Calculated properties

Within TASK, a C dangling bond (backed by three Si, a C adatom over a second-layer C) with P in place of the C near the interface of SiO2 on the polar faces of 4H-SiC (0.4 Å into a-SiO₂ from interface 1, SiO₂/4H-SiC(0001) (Si face)) (remark: one site in one model; shallow levels aren't counted) is found to have a q(EF = E_VBM), 4H-SiC of 2 e and a thermodynamically stable charge state with the Fermi level at the 4H-SiC CBM of 0.00 e.